{"formula": "AlZr4", "sg": "I4/mmm", "xc": "PET-OMat-S (machine-learned potential)", "E_form [eV/atom]": -0.15}
{"formula": "CuNi2Sn3", "sg": "R-3c", "xc": "rMS-RPBEl", "remark": "doubtful: it includes the strain energy of another functional's geometry", "E_form [eV/atom]": -0.22}
{"formula": "Ca2Co2O5", "sg": "P4/mmm", "xc": "DFT-HSE06", "remark": "not the ground state", "theoretical energy band gap [eV]": 0.00}
{"formula": "TaTiNbW4Cr", "sg": "R-3m", "case": "R-3m order with 100% unlike pairs", "xc": "MACE-MPA-0 (machine-learned potential)", "G_VRH [GPa]": 93.94, "VRH Young's modulus [GPa]": 250.4, "maximum zone-centre phonon frequency ω_max of the modelled cell [1/cm]": 271.3, "ΔE relative to the R3m configuration [meV/atom]": -2.630, "Voigt-Reuss-Hill Poisson ratio ν_VRH": 0.333, "aggregate compressional wave velocity V_P [km s⁻¹]": 5.127}